Computed values

According to derived from perturbation theory for the dielectric response (r2SCAN), C₄CuN₃ (P2₁) has a Δn (in-plane) of 0.797.
At the derived from perturbation theory for the dielectric response (r2SCAN) level, ClSeY (Pmmn) shows a Δn (in-plane) of 0.166.